Simulation summary

crystal	space group	system	method	remark	result
Y6As5S	C2/m	-	r2SCAN	-	near-Fermi-level density of states (DOS, window half-width ≈ 0.4 eV) 0.166 states/eV per atom
HfMn2Al4	I4/mmm	-	PBEsol	-	near-Fermi-level density of states (DOS, window half-width ≈ 0.4 eV) 0.689 states/eV per atom; spin polarization P close to the Fermi level 10.93 %; largest single-site spin moment (m_max) 2.167 Bohr magnetons; E_MAE (easy axis > 0) 0.056 meV atom⁻¹; MAE density (easy axis if positive) 0.609 MJ/m³; local orbital moment on the most magnetic species 0.047 Bohr magnetons
TiPtAl	P63/mmc	neutral Al on the Ti site, cell size N_atoms = 36	PBEsol	-	near-Fermi-level density of states (DOS, window half-width ≈ 0.4 eV) 0.693 states/eV per atom
Ag2CuAl	P2/m	neutral vacant Al site, cell size N_atoms = 32	r2SCAN	-	near-Fermi-level density of states (DOS, window half-width ≈ 0.4 eV) 0.274 states/eV per atom
Zr2Se3Te	Cm	-	rVV10	-	near-Fermi-level density of states (DOS, window half-width ≈ 0.4 eV) 0.211 states/eV per atom
MgRhCu2	P4/mmm	neutral Mg vacancy, 32-atom cell	HSE06	-	near-Fermi-level density of states (DOS, window half-width ≈ 0.4 eV) 0.390 states/eV per atom
Sc6O5	C2/m	N on the O site (site 3 of 3), substitution level 1/15	HSE06	-	near-Fermi-level density of states (DOS, window half-width ≈ 0.4 eV) 0.364 states/eV per atom
YAg9Bi2	P-1	neutral vacant Ag site (site 3 of 3), cell size N_atoms = 36	r2SCAN	-	near-Fermi-level density of states (DOS, window half-width ≈ 0.4 eV) 0.397 states/eV per atom
Ti2Pt2SSe7	P3m1	-	HSE06+D3(BJ)	doubtful: the average over energy may be far from the value at the Fermi level itself, and can even change the other way	near-Fermi-level density of states (DOS, window half-width ≈ 0.4 eV) 0.170 states/eV per atom
Ti3TaAl4	C2/m	neutral H at an interstitial site, cell size N_atoms = 32	HSE06	-	near-Fermi-level density of states (DOS, window half-width ≈ 0.4 eV) 0.474 states/eV per atom
CrMn2InN	Cmmm	neutral Mn on the Cr site, cell size N_atoms = 30	PBEsol	doubtful	near-Fermi-level density of states (DOS, window half-width ≈ 0.4 eV) 0.860 states/eV per atom; spin polarization P close to the Fermi level -1.79 %; M_tot per cell 1.849 Bohr magnetons; largest single-site spin moment (m_max) 1.869 Bohr magnetons
YRh3P	I4mm	Co on the Rh site (12-fold site), substitution level 1/15	r2SCAN	-	near-Fermi-level density of states (DOS, window half-width ≈ 0.4 eV) 0.614 states/eV per atom
Sn8Si7C	P1	-	r2SCAN	-	near-Fermi-level density of states (DOS, window half-width ≈ 0.4 eV) 0.119 states/eV per atom
TaV2Mn3	P4/mmm	neutral vacant Mn site (next to 6 Mn, 4 Ta and 4 V), cell size N_atoms = 24	AM05	-	near-Fermi-level density of states (DOS, window half-width ≈ 0.4 eV) 0.589 states/eV per atom
Y2Ir3Rh	R-3m	Co on the Rh site, substitution level 1/4	SG4	-	near-Fermi-level density of states (DOS, window half-width ≈ 0.4 eV) 0.803 states/eV per atom
IrPd3As8	R-3	Sb on the As site (next to 1 As and 3 Pd), substitution level 1/16	HISS	-	near-Fermi-level density of states (DOS, window half-width ≈ 0.4 eV) 0.254 states/eV per atom
Sc4Au3Sn	R-3m	Zn substituting for Sn, 1 in 4	HSEsol	-	near-Fermi-level density of states (DOS, window half-width ≈ 0.4 eV) 0.483 states/eV per atom
Sc3Ir3Ge2Si	P31m	-	rMS-RPBEl	-	near-Fermi-level density of states (DOS, window half-width ≈ 0.4 eV) 0.324 states/eV per atom
La4SbSe2S	Imma	-	PBEsol	-	near-Fermi-level density of states (DOS, window half-width ≈ 0.4 eV) 0.514 states/eV per atom; G_Hill 37.32 GPa; E_VRH 95.71 GPa; isotropic Poisson ratio (VRH) 0.282; polycrystalline longitudinal sound velocity 4.389 km s⁻¹; transverse sound velocity vt of the polycrystalline aggregate 2.418 km s⁻¹
Co3CuAl2	P4mm	neutral vacant Al site (next to 4 Al, 9 Co and 1 Cu), cell size N_atoms = 24	HSE06	-	near-Fermi-level density of states (DOS, window half-width ≈ 0.4 eV) 0.256 states/eV per atom; spin polarization P close to the Fermi level -9.30 %; M_tot per cell 20.59 Bohr magnetons; largest single-site spin moment (m_max) 1.967 Bohr magnetons
Ti5Pd	P4/mmm	neutral Ti on the Pd site, cell size N_atoms = 24	HSE06	-	near-Fermi-level density of states (DOS, window half-width ≈ 0.4 eV) 0.989 states/eV per atom
MnRuBi2P2	Pm	-	SCAN	-	near-Fermi-level density of states (DOS, window half-width ≈ 0.4 eV) 0.373 states/eV per atom; spin polarization P close to the Fermi level -1.70 %; largest single-site spin moment (m_max) 3.366 Bohr magnetons
Ti8Ta8C15N	Fmm2	-	r2SCAN+SOC	-	near-Fermi-level density of states (DOS, window half-width ≈ 0.4 eV) 0.270 states/eV per atom
Hf3Zr4N7	R3	O on the N site (site 2 of 3), substitution level 1/14	r2SCAN	-	near-Fermi-level density of states (DOS, window half-width ≈ 0.4 eV) 0.318 states/eV per atom
mitrofanovite Pt3Te4	-	-	r2SCAN	-	near-Fermi-level density of states (DOS, window half-width ≈ 0.4 eV) 0.312 states/eV per atom
Mg4IrPtAl2	P-6m2	Mn substituting for Mg (next to 3 Al, 3 Ir, 4 Mg and 1 Pt), 1 in 16	HSE06	-	near-Fermi-level density of states (DOS, window half-width ≈ 0.4 eV) 0.384 states/eV per atom; spin polarization P close to the Fermi level 2.91 %; M_tot per cell 3.917 Bohr magnetons; largest single-site spin moment (m_max) 4.440 Bohr magnetons
Sc5Co2Te	Fmmm	-	r2SCAN	-	near-Fermi-level density of states (DOS, window half-width ≈ 0.4 eV) 0.876 states/eV per atom
Ti3Sn	Pm-3m	Ga on the Sn site, substitution level 1/8	HSE06	-	near-Fermi-level density of states (DOS, window half-width ≈ 0.4 eV) 0.899 states/eV per atom
IrNi5CuAu	Immm	-	LDA	doubtful	near-Fermi-level density of states (DOS, window half-width ≈ 0.4 eV) 1.679 states/eV per atom
Au4GeBi2	P21/m	-	vdW-DF3-opt1	-	near-Fermi-level density of states (DOS, window half-width ≈ 0.4 eV) 0.404 states/eV per atom
LiCa4Sc3	Cmmm	-	PBEsol	-	near-Fermi-level density of states (DOS, window half-width ≈ 0.4 eV) 1.796 states/eV per atom; G_Hill 9.81 GPa; E_VRH 26.15 GPa; ω_max(Γ) of the simulation cell 259.6 cm⁻¹; energy of mixing ΔE_mix (reference states: Ca5Sc3 and Li5Sc3, both in space group Cmmm) -3.026 meV atom⁻¹; isotropic Poisson ratio (VRH) 0.333
Ag5Cu	P-3m1	Mn on the Cu site, substitution level 1/4	PBEsol+SOC	-	near-Fermi-level density of states (DOS, window half-width ≈ 0.4 eV) 0.331 states/eV per atom; M_tot per cell 4.409 Bohr magnetons; largest single-site spin moment (m_max) 4.031 Bohr magnetons; magnitude of the largest atomic orbital magnetic moment 0.005 Bohr magnetons